{"compound": "Au2Al", "space_group": "Cmc21", "method": "r²SCAN", "permittivity at 633 nm (ε1)": -19, "permittivity at 633 nm (ε2)": 36}
{"compound": "monoclinic barium strontium magnesium chloride (BaSr₂MgCl₈)", "space_group": "P2/m", "method": "r2SCAN+rVV10", "field gradient Vzz (Ba) [×10²¹ V/m²]": 10.7, "field gradient's asymmetry (Ba)": 0.40, "quadrupole coupling size (Ba) [MHz]": 61.1, "highest NQR line (Ba) [MHz]": 31.4, "field gradient Vzz (Sr) [×10²¹ V/m²]": 2.88, "field gradient's asymmetry (Sr)": 0.10}
{"compound": "tetragonal GeO₂", "space_group": "I4̄2d", "method": "r²SCAN", "mean electron mass [electron masses]": 0.50}
{"compound": "monoclinic Li₄NiSeO₆", "space_group": "C2", "method": "HSE", "calculated band gap [eV]": 3.88}
{"compound": "orthorhombic calcium nickel germanide (Ca₃Ni₂Ge₈)", "space_group": "Cmmm", "method": "r²SCAN", "resistivity times mean free path along worst axis [×10⁻¹⁶ Ω m²]": 62.8}
{"compound": "rhombohedral SrCrCmZrO₆", "space_group": "R3m", "method": "r2SCAN+U shifted to the HSE06 gap", "refractive index at 589 nm (across c)": 2.08, "refractive index at 589 nm (along c)": 2.10}
{"compound": "tetragonal YSc₁₂Al₃ intermetallic", "space_group": "P4/mmm", "method": "r²SCAN", "mean Bader basin volume (Y) [Å³]": 25.6, "mean Bader basin volume (Sc) [Å³]": 18.6, "mean Bader basin volume (Al) [Å³]": 37.3}
{"compound": "orthorhombic C₆H₅CuOS", "space_group": "P2₁2₁2₁", "method": "r2SCAN+rVV10", "energy of formation [eV per atom]": -0.13}